Simulation summary

WMoS₂Se₂ in P6̄m2, No. 187, neutral v_W center, supercell of 24 atoms / PBE+D3(BJ) (remark: doubtful: the moment doesn't fit the electron count, so bands are partly filled on this k-mesh) / theoretical gap between the highest occupied and lowest unoccupied levels: 0.000 eV
2H-SnS₂ in P3̄m1, No. 164, Al_Sn center, doped with 11.1% aluminum and biaxially strained by -2.4% in the (0001) plane / PBE / theoretical gap between the highest occupied and lowest unoccupied levels: 0.000 eV
Ge3Si4 in R3m, P substituting for Si (site 3 of 8), 12.5% P / RPBE / theoretical gap between the highest occupied and lowest unoccupied levels: 0.000 eV
WSe₂ in P6₃/mmc, No. 194, neutral v_W center, (0001)-oriented, in-plane biaxial strain of -1.2%, supercell size 24 atoms / LDA / theoretical gap between the highest occupied and lowest unoccupied levels: 0.000 eV
GaAlPSb in R3m, neutral Ga-on-Al antisite, 28-atom cell / PBEsol / theoretical gap between the highest occupied and lowest unoccupied levels: 0.111 eV
YPtBi in F-43m / r²SCAN+rVV10 / theoretical gap between the highest occupied and lowest unoccupied levels: 0.000 eV
BiSbTe₃ in R3m, No. 160, Ge_Bi center, 1 out of 7 / rVV10 / theoretical gap between the highest occupied and lowest unoccupied levels: 0.000 eV
GaSb, Mg_Ga center, 1 out of 16 / PBE+D3(BJ) / theoretical gap between the highest occupied and lowest unoccupied levels: 0.000 eV
SnGe₂SSe₂ in P3m1, No. 156, P_S center, 1 out of 4 / PBEsol / theoretical gap between the highest occupied and lowest unoccupied levels: 0.000 eV
β-H₂NiO₂, N_O center, doped with 16.7% nitrogen and biaxially strained by +0.75% in the (0001) plane / HSE06 / theoretical gap between the highest occupied and lowest unoccupied levels: 0.000 eV / net spin magnetisation per cell: 5 Bohr magnetons / largest atomic spin magnetic moment: 1.591 Bohr magnetons
HfSnS₂Se₂ in P3m1, No. 156, Sb_S center (next to 3 Hf), 1 out of 8 / PBE+D3(BJ) / theoretical gap between the highest occupied and lowest unoccupied levels: 0.000 eV
ZnFe₂HfO₆ in R3, No. 146, neutral v_Zn center, supercell of 40 atoms / PBEsol+U / theoretical gap between the highest occupied and lowest unoccupied levels: 0.592 eV
TiSiC₂ in P3m1, No. 156, neutral v_C center (next to 3 Si and 1 Ti), -1.5% biaxial epitaxial strain on (0001) (ordered-phase indexing), 32-atom simulation cell / LDA (remark: doubtful: the moment doesn't fit the electron count, so bands are partly filled on this k-mesh) / theoretical gap between the highest occupied and lowest unoccupied levels: 0.000 eV
trigonal Te in P3121, neutral H interstitial, 27-atom cell / PBE+D3(BJ) / theoretical gap between the highest occupied and lowest unoccupied levels: 0.000 eV
NiO in R-3m, Sb substituting for Ni, 1 in 14 / PBEsol (remark: doubtful: the moment doesn't fit the electron count, so bands are partly filled on this k-mesh) / theoretical gap between the highest occupied and lowest unoccupied levels: 0.000 eV
Li₂CuW₂O₈ in P1̄, No. 2 / PBE (remark: doubtful) / theoretical gap between the highest occupied and lowest unoccupied levels: 0.516 eV
B20 RuGe in P2₁3, No. 198, neutral v_Ge center, supercell of 32 atoms / PBE / theoretical gap between the highest occupied and lowest unoccupied levels: 0.000 eV
GaInAsSb in Pmm2, No. 25, neutral v_Ga center, supercell of 32 atoms / PBEsol / theoretical gap between the highest occupied and lowest unoccupied levels: 0.000 eV
InGaTe₂ in P3m1, No. 156, Br_Te center (site 5 of 6), 16.7% Br substitution / rev-vdW-DF2 / theoretical gap between the highest occupied and lowest unoccupied levels: 0.000 eV
Ga₂Al₂As₃Bi in Pm, No. 6, Cd_Al center (next to 3 As and 1 Bi), 12.5% Cd substitution / PBEsol / theoretical gap between the highest occupied and lowest unoccupied levels: 0.000 eV
HgZnSSe in R3m / PBE / theoretical gap between the highest occupied and lowest unoccupied levels: 0.125 eV
SnSi₂Ge₃ in I4̄m2, No. 119 / PBEsol / theoretical gap between the highest occupied and lowest unoccupied levels: 0.086 eV
GaAl2BAs4 in Cm, neutral Al vacancy (site 2 of 2), 32-atom cell / LDA (remark: doubtful: the moment doesn't fit the electron count, so bands are partly filled on this k-mesh) / theoretical gap between the highest occupied and lowest unoccupied levels: 0.000 eV
InGa₅As₆ in Pmm2, No. 25 / PBEsol / theoretical gap between the highest occupied and lowest unoccupied levels: 0.135 eV